Simulation summary

hydroxylated monoclinic HfO2(-111) surface (2.3 terminal OH/nm², 2.3 bridging OH/nm²), O atom (in C8H13HfO; bonded to C and Hf, and to Hf of the surface) of the adsorbed product of the step O-H* + Hf(MeCp)2Me(OMe) → O-Hf(MeCp)Me(OMe)* + MeCpH, surface coverage 0.76 nm⁻² | r²SCAN ΔSCF on r²SCAN+rVV10 geometries (remark: not checked against measurements; the product may have lower forms) | core-level O 1s binding-energy shift (relative to O bonded to C and Hf in gaseous Hf(MeCp)2Me(OMe)) 0.50 eV | initial-state part of the O 1s shift (relative to O bonded to C and Hf in gaseous Hf(MeCp)2Me(OMe)) 1.52 eV | final-state (screening) part of the O 1s shift (relative to O bonded to C and Hf in gaseous Hf(MeCp)2Me(OMe)) -1.02 eV
low-density amorphous structure of InGaZnO4 at 4.75 grams per cubic centimetre, O atom (neighbours Ga at 1.86 Å (which has 3 O), Zn at 1.95 Å (4 O), In at 2.16 Å (5 O); 2.8 Å from the defect) at an O vacancy holding two H (charge 0; as two H on metals; the missing O was bonded to 2 In, 1 Ga and 1 Zn; nearest metals Zn at 2.0 Å, Ga at 2.4 Å, In at 2.5 Å, In at 2.5 Å and Ga at 3.3 Å) | r²SCAN ΔSCF (remark: not checked against measurements; a learned potential made the glass) | O 1s core-level binding energy shift relative to the O average in the defect-free film 0.02 eV
am-In2O3, O atom (neighbours In at 2.04 Å (which has 4 O), In at 2.08 Å (6 O), In at 2.15 Å (5 O); 2.31 Å from the defect) at an O vacancy (charge 0; the missing O was bonded to 4 In; nearest metals In at 1.8 Å, In at 2.0 Å, In at 2.6 Å, In at 3.0 Å and In at 3.7 Å) | r²SCAN ΔSCF (remark: not checked against measurements; a learned potential made the glass; it may ionize in a larger cell) | O 1s core-level binding energy shift relative to the O average in the defect-free film 0.33 eV
a-Al2O3 on a-InGaZn4O7, O atom (bonded to 1 Al at 1.74 Å and 2 In at 2.09 to 2.14 Å; 2.3 Å into the amorphous InGaZn4O7 from the interface) in a stack | r²SCAN ΔSCF on HSE06 geometries (remark: atoms' shifts narrowly missed their lab check; one small model of the interface) | O 1s core-electron binding energy shift (ΔCEBE), with the a-InGaZn4O7 interior average set to zero 0.03 eV